Relaxed structures from a DFT study of the reaction GaCl(g) → GaCl* (adsorption of a growth species) on clean InP(111)A-2×2

They can include metastable forms and reference structures, such as a clean host or a free molecule. Learned potentials proposed many of the starting structures, and made any amorphous part.

A slab (ClGaH9In45P48), relaxed in r2SCAN+rVV10 with the first 33 atoms held:
104
Lattice="14.4172 0 0 7.2086 12.4857 0 0 0 27.5" pbc="T T F"
H 7.209 0 6
H 3.604 2.081 6
H 10.813 2.081 6
H 14.417 4.162 6
H 3.604 6.243 6
H 10.813 6.243 6
H 7.209 8.324 6
H 10.813 10.405 6
H 18.022 10.405 6
P 0 0 7.43
P 7.209 0 7.43
P 3.604 2.081 7.43
P 10.813 2.081 7.43
P 7.209 4.162 7.43
P 14.417 4.162 7.43
P 3.604 6.243 7.43
P 10.813 6.243 7.43
P 7.209 8.324 7.43
P 14.417 8.324 7.43
P 10.813 10.405 7.43
P 18.022 10.405 7.43
In 2.403 0 8.28
In 9.611 0 8.28
In 6.007 2.081 8.28
In 13.216 2.081 8.28
In 2.403 4.162 8.28
In 9.611 4.162 8.28
In 6.007 6.243 8.28
In 13.216 6.243 8.28
In 9.611 8.324 8.28
In 16.82 8.324 8.28
In 6.007 10.405 8.28
In 13.216 10.405 8.28
P 9.613 0.002 10.799
P 5.97 2.032 10.834
P 13.191 2.145 10.832
P 2.406 4.163 10.801
P 9.674 4.169 10.833
P 13.183 6.196 10.835
P 5.991 6.285 10.835
P 9.615 8.323 10.801
P 16.878 8.314 10.835
P 5.982 10.351 10.835
P 13.176 10.453 10.831
P 9.662 12.484 10.837
In 12.049 0.008 11.608
In 1.192 2.066 11.634
In 8.395 2.112 11.61
In 4.829 4.165 11.645
In 15.6 6.255 11.638
In 8.402 10.416 11.64
In 15.599 10.379 11.599
In 8.409 6.226 11.653
In 12.035 8.322 11.656
In 4.798 -0.001 11.81
In 12.014 4.17 11.828
In 4.813 8.312 11.8
P 12.015 0.035 14.162
P 1.216 2.098 14.193
P 8.404 2.101 14.163
P 4.818 4.17 14.2
P 15.611 6.216 14.198
P 8.439 6.254 14.207
P 11.971 8.265 14.204
P 8.422 10.386 14.202
P 15.603 10.391 14.16
P 12.01 4.173 14.35
P 4.817 8.296 14.33
P 11.987 12.476 14.343
In 0.013 0.002 14.989
In 7.24 0.013 15.006
In 14.381 8.3 14.996
In 18.017 10.44 14.957
In 3.595 2.137 15.135
In 10.769 2.081 15.109
In 7.238 4.189 15.079
In 17.984 6.192 15.137
In 7.262 8.31 15.148
In 10.807 10.326 15.142
In 14.441 4.146 15.161
In 10.761 6.22 15.303
P 0.068 0.018 17.605
P 7.364 0.045 17.609
P 7.351 4.238 17.65
P 14.397 8.261 17.612
P 17.961 10.564 17.555
P 10.626 2.114 17.666
P 3.464 2.368 17.722
P 14.675 4.123 17.744
P 17.847 5.999 17.727
P 7.48 8.292 17.735
P 10.678 10.139 17.743
In 2.678 0.014 17.81
In 5.949 2.175 17.836
In 13.116 2.168 17.843
In 5.905 6.328 17.81
P 10.64 6.496 17.801
In 16.911 8.289 17.819
In 6.043 10.302 17.815
In 13.148 10.451 17.836
In 13.016 5.996 17.861
Ga 9.677 0.079 18.321
In 9.694 4.335 19.246
Cl 16.838 12.352 20.506
